Calculated properties

According to r²SCAN, the (11-23) surface of Al3B4HoO12 in R32, rhombohedral (outermost layer O (out of Al2BO), subsurface a half-occupied layer of B, Ho, a half-occupied layer of O, O, O (out of 3 O), AlBO (out of Al2BO), 2 O, a half-occupied layer of O and Al, from the bulk band edges) (remark: 4f levels left out) has an E_vac − E_CBM of 1.2 eV.
According to r²SCAN, Si_Y–V_O in bixbyite O3Y2 has a metastable ε(+/0) − Ev of 3.85 eV, a metastable ε(0/−) − Ev of 3.74 eV, a metastable ε(−/2−) − Ev of 4.47 eV and a metastable ε(2−/3−) − Ev of 4.26 eV.
According to r²SCAN+rVV10 with HSE06 band edges, a Li_Cd center in BeCd3Te4 in P-43m, cubic (optimal growth conditions for forming the defect) has a formation energy for EF in the middle of the band gap of -0.07 eV.
According to HSE, Sc_Hf–Sr_Hf in m-HfO2 (remark: the host may rearrange around Sc_Hf–Sr_Hf(-1)) has an ε(−/3−) − Ev of 1.69 eV and an Ec − ε(−/3−) of 4.00 eV.
According to HSE, the (102) surface of CuHg2GaS4 in I-4 (ending in S over CuHg2GaS2, from the bulk band edges) has an E_vac − E_CBM of 5.0 eV.
At the r²SCAN level, the (310) surface of Sr2Cu(AsO4)2 in C2/m (ending in 3 O over O) shows a bulk CBM minus lowest unoccupied surface-state energy of 0.66 eV and a half the trace of the surface stress tensor (tensile positive) of 1.0 N/m.
At the r²SCAN with HSE06 band edges level, alarsite (AlAsO4) (remark: only lower bounds) shows a p-type doping limit above the VBM of 1.41 eV.
At the r²SCAN level, the (103) surface of CuHfNiSi2 in I-4m2, tetragonal (outermost layer Ni, subsurface Si) shows a work function Φ of 4.5 eV.
At the r²SCAN+rVV10 with HSE06 band edges level, a Li_Cd center in AgAlCdTe3 in Cm, monoclinic (optimal growth conditions for forming the defect) (remark: further charges may be stable) shows a formation energy (charge -1, Fermi level at VBM) of 0.54 eV.
According to HSE, F_O–Hf_Si in alpha-quartz O2Si has a total spin moment for q = +1 of 0 μ_B and a total spin moment for q = -1 of 0 μ_B.
According to HSE, the (010) surface of I10RuY6 in P-1, triclinic (outermost layer I, subsurface I and YI, from the bulk band edges) has an E_vac − E_CBM of 3.6 eV.
According to r²SCAN, the (10-10) surface of MnS2Zn in P3m1, trigonal (outermost layer MnS, subsurface ZnS and, on the other side, outermost layer ZnS, subsurface MnS) has an avg. surface energy γs of 0.53 J m⁻² and a mean direction-averaged surface stress (tensile positive) of 0.1 N/m.